Simulation summary

1. Nb2NiP (P21/m): r²SCAN (remark: −2.02 eV on another face) nitrogen adsorption energy calculated with the r²SCAN functional -2.33 eV
2. Ca2Rh3Zn(0001) slab (R-3m, rhombohedral): r²SCAN nitrogen adsorption energy calculated with the r²SCAN functional -1.51 eV
3. AlMn5(131) slab (Cmmm, orthorhombic), slab: large: r²SCAN nitrogen adsorption energy calculated with the r²SCAN functional -0.98 eV
4. HoN2Ta (Pnma, orthorhombic): r²SCAN (remark: −2.28 eV and −1.72 eV on other faces) nitrogen adsorption energy calculated with the r²SCAN functional -1.83 eV
5. CuNi4Tb(11-21) slab (P-6m2, hexagonal): r²SCAN nitrogen adsorption energy calculated with the r²SCAN functional -1.30 eV, oxygen adsorption energy calculated with the r²SCAN functional -1.39 eV, r2SCAN adsorption energy of N relative to that of O 0.089 eV
6. α-Ta5Si3 (I4/mcm), (001) surface, slab: large: r²SCAN nitrogen adsorption energy calculated with the r²SCAN functional -3.33 eV
7. HfMn6GaGe5 (P-6m2), (0001) surface, slab: large: r²SCAN nitrogen adsorption energy calculated with the r²SCAN functional -0.63 eV, oxygen adsorption energy calculated with the r²SCAN functional -0.70 eV, r2SCAN adsorption energy of N relative to that of O 0.068 eV
8. rock-salt titanium nitride(100) slab (Fm-3m, cubic), slab: large: r²SCAN nitrogen adsorption energy calculated with the r²SCAN functional 1.16 eV